r2SCAN meta-GGA run on Al-doped wurtzite CdS (P6₃mc) with Al on 2.78% of the Cd sites (5.5×10²⁰ cm⁻³), non-SOC calculation, ordered array of charge-neutral dopants, undoped r2SCAN+rVV10 cell parameters (remark: the same calculation in HSE06 missed its lab check) finished: calculated ΔEg (undoped host, same electron density, jellium background) = -0.016 eV, optical bandgap increase of the undoped host with as many excess electrons in a homogeneous neutralizing background = 1.077 eV, electron optical mass in the jellium-doped pure host at equal carrier density = 0.375 m0, unscreened plasma energy Ep of the undoped host with an equal conduction-electron density on a uniform positive background = 1.43 eV